Compound, Space group, System, Functional, ⁶⁹Ga quadrupole coupling constant [MHz], Spin density integrated over the atom's Voronoi cell [electrons]
wurtzite GaN, P63mc, "Cd on Ga's site next to Mn on Ga's site, charge 0, spin 3/2, about Cs symmetry, nucleus: Ga with 4 N at 1.89 to 2.01 Å, 3.24 Å from the atom with the most spin, mean of 2 alike", r2SCAN on HSE06 geometries, 16.6, 0.011